Crystal, Space group, Case, Functional, Remark, Result
bare β-Ga2O3(010), -, "etch step *Ga + *OH + HF(g) → *Ga-F + H2O(g) (HF turning OH into H2O; once the site has reacted with 1 HF), 1.37 nm² cell", r2SCAN+rVV10, "the surface is metastable, as it has a lower form", length of the newly formed Ga–F bond in the product 1.92 Å
In2O3 (Ia-3) with Ta on 1.56% of the In sites (4.8×10²⁰ cm⁻³), -, "periodic array of neutral dopants, site beside 6 O, at the undoped r2SCAN lattice, site symmetry 2, no spin-orbit coupling", LAK on r2SCAN geometries, "not checked against measurements; another form is close in energy, and other methods may prefer it", "folding-corrected band slope dE/dk at the Fermi surface relative to the undoped band's 0.99; unfolded spectral weight at the Fermi wave vector kF 98 %; Ta-projected weight of the band at EF 0.4 %; site-projected band weight at the Fermi surface (replaced atom, before doping) 0.9 %"
Al2SbAs, P-4m2, "Pd on Al's site, an ordered alloy", G0W0@r2SCAN + r2SCAN+rVV10 relaxation energies, "spin-orbit coupling matters here, and is left out; less sure for a partly filled d or f shell; not converged with the cell's size; not checked against measurements", (+/0) donor level above the valence band 0.39 eV; (0/−) acceptor level above the valence band 0.94 eV
a-InGaO (In:Ga = 1:1), -, "O atom (bonded to 3 In at 2.04 to 2.16 Å), quenched, defect-free, sample ID 6", r2SCAN with semicore states, such values missed their lab check; a learned potential made the glass, ¹⁷O NMR quadrupolar coupling parameter C_Q 5.18 MHz